Computed values

According to LAK on r²SCAN geometries, an O atom (bonded to 4 Ga; 2.92 Å from the defect) at an O vacancy holding two H (charge +2; as one H on metal and a hydroxyl; the missing O was bonded to 2 Ga and 1 Zn; nearest metals Ga at 1.8 Å, Ga at 1.9 Å, Zn at 3.2 Å, Ga at 3.4 Å and Ga at 3.5 Å) in amorphous ternary oxide containing gallium and zinc in a mole ratio of 2 to 1 (remark: such values missed their lab check; a learned potential made the glass) has a quadrupole coupling C_Q of ¹⁷O of -1.54 MHz. At the r²SCAN with semicore states level, an O atom (bonded to 1 Ga and 2 Zn at 1.82 to 1.95 Å) in amorphous ternary oxide containing gallium and zinc in a mole ratio of 1 to 2 (defect-free, melt-quenched sample 3) (remark: such values missed their lab check; a learned potential made the glass) shows a quadrupole coupling C_Q of ¹⁷O of 5.42 MHz. At the LAK on r²SCAN geometries level, an O atom (bonded to 1 In and 3 Zn at 1.95 to 2.18 Å) in amorphous In-Zn oxide (In:Zn = 1:2) (defect-free, quenched sample 5) (remark: such values missed their lab check; a learned potential made the glass) shows a quadrupole coupling C_Q of ¹⁷O of 1.99 MHz. At the r²SCAN level, an O atom (of a hydroxyl; neighbours Ga at 1.87 Å (which has 4 O), Ga at 1.89 Å (5 O); H at 1.016 Å; 1.02 Å from the defect) at interstitial H (charge +1; as a hydroxyl; nearest metals Ga at 2.3 Å, Ga at 2.6 Å, In at 2.7 Å, Ga at 2.8 Å and In at 3.0 Å) in amorphous InGaZnO_x (In/Ga/Zn molar ratio 1/2/1) (remark: such values missed their lab check; a learned potential made the glass) shows a quadrupole coupling C_Q of ¹⁷O of 6.29 MHz and a field-gradient asymmetry η of 0.56. According to HSE06 on r²SCAN geometries, an O atom (neighbours Ga at 1.89 Å (which has 5 O), In at 2.06 Å (5 O), In at 2.20 Å (5 O); 2.24 Å from the defect) at an O vacancy holding one H (charge -1; as H on metal; the missing O was bonded to 2 In and 1 Ga; nearest metals Ga at 1.9 Å, In at 2.3 Å, In at 2.3 Å, In at 3.3 Å and In at 3.5 Å) in amorphous InGaZnO_x (In/Ga/Zn molar ratio 3/2/1) (remark: such values missed their lab check; a learned potential made the glass; it may ionize in a larger cell; metals trap two of the electrons, and in HSE06 such forms are almost never as stable as charge +1) has a quadrupole coupling C_Q of ¹⁷O of -3.99 MHz and a field-gradient asymmetry η of 0.86. At the HSE06 on r²SCAN geometries level, an O atom (bonded to 2 In and 1 Ga; to 2 In and 2 Ga without the defect; 2.42 Å from the defect) at an O vacancy holding two H (charge +2; as one H on metal and a hydroxyl; the missing O was bonded to 3 Ga; nearest metals Ga at 1.9 Å, Ga at 2.2 Å, Ga at 2.3 Å, In at 3.5 Å and Ga at 3.7 Å) in amorphous ternary oxide containing indium and gallium in a mole ratio of 1 to 5 (remark: such values missed their lab check; a learned potential made the glass) shows a quadrupole coupling C_Q of ¹⁷O of -5.58 MHz. According to LAK on r²SCAN geometries, an O atom (bonded to 4 Zn; 3.40 Å from the defect) at an O vacancy holding one H (charge -1; as H on metal; the missing O was bonded to 4 Zn; nearest metals Zn at 1.6 Å, Zn at 1.7 Å, Zn at 1.7 Å, Zn at 2.2 Å and Zn at 3.5 Å) in amorphous ternary oxide containing gallium and zinc in a mole ratio of 1 to 5 (remark: such values missed their lab check; a learned potential made the glass; metals trap two of the electrons, and in HSE06 such forms are almost never as stable as charge +1) has a quadrupole coupling C_Q of ¹⁷O of 4.44 MHz. At the HSE06 on r²SCAN geometries level, an O atom (bonded to 1 In and 3 Zn; 3.71 Å from the defect) at an O vacancy (charge 0; the missing O was bonded to 1 In and 2 Zn; nearest metals Zn at 1.7 Å, In at 1.8 Å, Zn at 2.3 Å, Zn at 3.4 Å and Zn at 3.5 Å) in amorphous In-Zn oxide (In:Zn = 1:1) (remark: such values missed their lab check; a learned potential made the glass; the structure isn't a minimum in HSE06) shows a quadrupole coupling C_Q of ¹⁷O of 3.37 MHz. According to r²SCAN, an O atom (bonded to 2 In and 1 Ga; 3.26 Å from the defect) at an O vacancy holding one H (charge +1; as H on metal; the missing O was bonded to 2 In and 2 Ga; nearest metals Ga at 1.9 Å, In at 2.3 Å, Ga at 2.4 Å, In at 2.5 Å and Ga at 3.4 Å) in amorphous In-Ga oxide (In:Ga = 3:1) (remark: such values missed their lab check; a learned potential made the glass; the structure isn't a minimum in HSE06; includes a lasting rearrangement of the glass) has a quadrupole coupling C_Q of ¹⁷O of 6.41 MHz and a field-gradient asymmetry η of 0.51. At the r²SCAN level, an O atom (bonded to 1 In and 2 Ga; 3.51 Å from the defect) at an O vacancy (charge 0; the missing O was bonded to 1 In and 2 Ga; nearest metals Ga at 1.7 Å, Ga at 1.8 Å, In at 2.6 Å, In at 3.2 Å and Zn at 3.5 Å) in amorphous In-Ga-Zn oxide (In:Ga:Zn = 2:3:1) (remark: such values missed their lab check; a learned potential made the glass) shows a quadrupole coupling C_Q of ¹⁷O of 4.69 MHz and a field-gradient asymmetry η of 0.80. At the HSE06 on r²SCAN geometries level, an O atom (bonded to 2 Ga and 1 Zn; 3.12 Å from the defect) at interstitial H (charge -1; as H on metal; nearest metals Ga at 1.5 Å, Zn at 2.2 Å, Ga at 2.7 Å, Ga at 3.0 Å and Ga at 3.3 Å) in amorphous ternary oxide containing gallium and zinc in a mole ratio of 5 to 1 (remark: such values missed their lab check; a learned potential made the glass; usually not the lowest form at this charge; includes a lasting rearrangement of the glass) shows a quadrupole coupling C_Q of ¹⁷O of 4.87 MHz. At the HSE06 on r²SCAN geometries level, an O atom (bonded to 2 In and 1 Zn; 2.96 Å from the defect) at an O vacancy with one H 3.6 Å away (charge -1; as H on metal; the missing O was bonded to 2 In and 2 Zn; the metals nearest to the vacant site are In at 1.8 Å, In at 2.1 Å, Zn at 2.3 Å, Zn at 2.4 Å and In at 3.5 Å) in amorphous InGaZnO_x (In/Ga/Zn molar ratio 1/1/4) (remark: such values missed their lab check; a learned potential made the glass; it may ionize in a larger cell; metals trap two of the electrons, and in HSE06 such forms are almost never as stable as charge +1) shows a quadrupole coupling C_Q of ¹⁷O of 5.64 MHz. According to HSE06 on r²SCAN geometries, an O atom (bonded to 2 Ga and 2 Zn; 3.51 Å from the defect) at interstitial H (charge -1; as a hydroxyl; nearest metals Ga at 2.4 Å, Zn at 2.5 Å, In at 2.6 Å, Zn at 2.8 Å and Zn at 2.8 Å) in amorphous InGaZnO_x (In/Ga/Zn molar ratio 1/3/2) (remark: such values missed their lab check; a learned potential made the glass; metals trap two of the electrons, and in HSE06 such forms are almost never as stable as charge +1) has a quadrupole coupling C_Q of ¹⁷O of 2.00 MHz. According to r²SCAN with semicore states, an O atom (bonded to 3 In and 1 Ga at 1.87 to 2.43 Å) in amorphous ternary oxide containing indium and gallium in a mole ratio of 2 to 1 (defect-free, melt-quenched sample 8) (remark: such values missed their lab check; a learned potential made the glass) has a quadrupole coupling C_Q of ¹⁷O of -2.99 MHz. At the LAK on r²SCAN geometries level, an O atom (bonded to 2 In and 1 Ga; 3.29 Å from the defect) at an O vacancy (charge 0; the missing O was bonded to 2 In and 1 Ga; nearest metals Ga at 1.6 Å, In at 1.7 Å, In at 2.7 Å, In at 2.9 Å and Ga at 3.4 Å) in amorphous In-Ga oxide (In:Ga = 1:2) (remark: such values missed their lab check; a learned potential made the glass) shows a quadrupole coupling C_Q of ¹⁷O of 5.46 MHz. According to r²SCAN, an O atom (bonded to 1 In, 2 Ga and 1 Zn; 2.73 Å from the defect) at an O vacancy (charge +2; the missing O was bonded to 1 Ga and 3 Zn; nearest metals Zn at 1.7 Å, Ga at 2.3 Å, Ga at 2.6 Å, Zn at 2.8 Å and Zn at 2.8 Å) in amorphous InGaZnO_x (In/Ga/Zn molar ratio 1/3/6) (remark: such values missed their lab check; a learned potential made the glass; includes a lasting rearrangement of the glass) has a quadrupole coupling C_Q of ¹⁷O of 2.16 MHz and a field-gradient asymmetry η of 0.61. At the LAK on r²SCAN geometries level, an O atom (bonded to 3 In and 1 Zn; 3.25 Å from the defect) at interstitial H (charge -1; as H on metal; nearest metals Ga at 1.6 Å, In at 2.1 Å, In at 2.9 Å, Zn at 3.4 Å and Ga at 3.7 Å) in amorphous InGaZnO_x (In/Ga/Zn molar ratio 2/1/3) (remark: such values missed their lab check; a learned potential made the glass; usually not the lowest form at this charge; includes a lasting rearrangement of the glass; the sign means little, as η is near 1) shows a quadrupole coupling C_Q of ¹⁷O of 3.79 MHz. According to r²SCAN, an O atom (neighbours Ga at 1.85 Å (which has 4 O), Ga at 1.88 Å (5 O), In at 2.21 Å (5 O); 3.9 Å from the defect) at an O vacancy (charge +2; the missing O was bonded to 2 In and 1 Ga; nearest metals In at 2.1 Å, In at 2.7 Å, Ga at 3.0 Å, Ga at 3.0 Å and Ga at 3.2 Å) in amorphous ternary oxide containing indium and gallium in a mole ratio of 1 to 1 (remark: such values missed their lab check; a learned potential made the glass; includes a lasting rearrangement of the glass) has a quadrupole coupling C_Q of ¹⁷O of -3.85 MHz and a field-gradient asymmetry η of 0.70. According to r²SCAN, an O atom (bonded to 3 In and 1 Zn; 3.96 Å from the defect) at interstitial H (charge -1; as H on metal; nearest metals In at 1.9 Å, In at 1.9 Å, In at 2.5 Å, In at 3.1 Å and In at 3.4 Å) in amorphous ternary oxide containing indium and zinc in a mole ratio of 2 to 1 (remark: such values missed their lab check; a learned potential made the glass; the structure isn't a minimum in HSE06; usually not the lowest form at this charge; includes a lasting rearrangement of the glass; the sign means little, as η is near 1) has a quadrupole coupling C_Q of ¹⁷O of -1.56 MHz and a field-gradient asymmetry η of 0.98. According to LAK on r²SCAN geometries, an O atom (bonded to 2 In and 2 Ga; 2.93 Å from the defect) at an O vacancy with one H 2.6 Å away (charge -1; as H on metal; the missing O was bonded to 3 In and 1 Zn; the metals nearest to the vacant site are Ga at 1.7 Å, In at 1.7 Å, In at 2.5 Å, In at 2.9 Å and Zn at 3.2 Å) in amorphous InGaZnO_x (In/Ga/Zn molar ratio 4/1/1) (remark: such values missed their lab check; a learned potential made the glass; metals trap two of the electrons, and in HSE06 such forms are almost never as stable as charge +1) has a quadrupole coupling C_Q of ¹⁷O of 3.36 MHz. At the HSE06 on r²SCAN geometries level, an O atom (bonded to 4 Zn; 3.81 Å from the defect) at interstitial H (charge -1; as a hydroxyl; nearest metals Zn at 2.3 Å, Zn at 2.3 Å, Zn at 2.6 Å, In at 2.6 Å and In at 2.6 Å) in amorphous In-Zn oxide (In:Zn = 1:5) (remark: such values missed their lab check; a learned potential made the glass; metals trap two of the electrons, and in HSE06 such forms are almost never as stable as charge +1; the sign means little, as η is near 1) shows a quadrupole coupling C_Q of ¹⁷O of -2.21 MHz. At the r²SCAN level, an O atom (bonded to 2 In and 1 Ga; 3.19 Å from the defect) at an O vacancy holding one H (charge +1; as H on metal; the missing O was bonded to 1 In, 1 Ga and 1 Zn; nearest metals Ga at 1.9 Å, Zn at 2.2 Å, Zn at 2.7 Å, In at 3.0 Å and Ga at 3.7 Å) in amorphous In-Ga-Zn oxide (In:Ga:Zn = 2:1:2) (remark: such values missed their lab check; a learned potential made the glass) shows a quadrupole coupling C_Q of ¹⁷O of 5.76 MHz and a field-gradient asymmetry η of 0.33. According to r²SCAN, an O atom (bonded to 2 Ga and 1 Zn; 3.18 Å from the defect) at an O vacancy (charge 0; the missing O was bonded to 1 Ga and 2 Zn; nearest metals Ga at 1.4 Å, Zn at 1.5 Å, Zn at 1.8 Å, Ga at 3.3 Å and Ga at 3.4 Å) in amorphous Ga-Zn oxide (Ga:Zn = 1:1) (remark: such values missed their lab check; a learned potential made the glass) has a quadrupole coupling C_Q of ¹⁷O of 4.14 MHz and a field-gradient asymmetry η of 0.62. According to r²SCAN, an O atom (bonded to 4 In; 2.87 Å from the defect) at an O vacancy with one H 3.4 Å away (charge -1; as H on metal; the missing O was bonded to 3 In and 1 Zn; the metals nearest to the vacant site are In at 1.7 Å, In at 2.0 Å, In at 2.4 Å, In at 2.5 Å and Zn at 3.7 Å) in amorphous ternary oxide containing indium and zinc in a mole ratio of 5 to 1 (remark: such values missed their lab check; a learned potential made the glass; the structure isn't a minimum in HSE06; it may ionize in a larger cell; metals trap two of the electrons, and in HSE06 such forms are almost never as stable as charge +1) has a quadrupole coupling C_Q of ¹⁷O of -3.36 MHz and a field-gradient asymmetry η of 0.87. At the r²SCAN level, an O atom (bonded to 1 In, 1 Ga and 1 Zn; 3.76 Å from the defect) at interstitial H (charge +1; as a hydroxyl; nearest metals Ga at 2.4 Å, Ga at 2.6 Å, In at 2.8 Å, In at 3.1 Å and Zn at 3.3 Å) in amorphous InGaZnO4 of low density (5.24 g/cm³) (remark: such values missed their lab check; a learned potential made the glass; includes a lasting rearrangement of the glass) shows a quadrupole coupling C_Q of ¹⁷O of 5.54 MHz and a field-gradient asymmetry η of 0.46. At the r²SCAN level, an O atom (bonded to 1 In and 3 Zn; 2.17 Å from the defect) at an O vacancy holding one H (charge +1; as H on metal; the missing O was bonded to 1 In and 3 Zn; nearest metals In at 1.8 Å, Zn at 2.1 Å, Zn at 2.2 Å, Zn at 2.2 Å and In at 3.3 Å) in amorphous ternary oxide containing indium and zinc in a mole ratio of 1 to 3 (remark: such values missed their lab check; a learned potential made the glass) shows a quadrupole coupling C_Q of ¹⁷O of -1.90 MHz and a field-gradient asymmetry η of 0.37. According to r²SCAN, an O atom (bonded to 1 In, 1 Ga and 1 Zn; 1.92 Å from the defect) at interstitial H (charge +1; as a hydroxyl; nearest metals Zn at 2.4 Å, Ga at 2.5 Å, In at 2.7 Å, In at 2.7 Å and In at 3.0 Å) in amorphous InGaZnO_x (In/Ga/Zn molar ratio 5/1/6) (remark: such values missed their lab check; a learned potential made the glass; includes a lasting rearrangement of the glass; the sign means little, as η is near 1) has a quadrupole coupling C_Q of ¹⁷O of 3.41 MHz and a field-gradient asymmetry η of 0.93.